Calculated properties

Within r2SCAN meta-GGA, ZnSe (F-43m) with Cl on 3.12% of the Se sites (6.9×10²⁰ cm⁻³) (periodic array of neutral dopants, at the undoped r2SCAN lattice, no spin-orbit coupling) (remark: the same calculation in HSE06 missed its lab check) is found to have a BM shift (undoped host, RBA, same electron density n) of 1.286 eV, an electron optical mass (pristine host, rigid-band model, same carrier concentration) of 0.390 m_0 and an unscreened free-carrier plasma energy from rigid filling of the undoped host's conduction bands to the same electron concentration of 1.56 eV.
Within TASK on r²SCAN geometries, Zn2SnO4 (P4122) doped with 1.5×10^21 cm^-3 Ti on Zn sites (6.25% substitution) (neutral dopant in a periodic supercell, site coordinated by 6 O, undoped r2SCAN lattice parameters, site symmetry 2, without SOC) (remark: the same calculation in HSE06 missed its lab check) is found to have a BM shift (undoped host, RBA, same electron density n) of 1.284 eV, an electron optical mass (pristine host, rigid-band model, same carrier concentration) of 0.487 m_0 and an unscreened free-carrier plasma energy from rigid filling of the undoped host's conduction bands to the same electron concentration of 2.09 eV.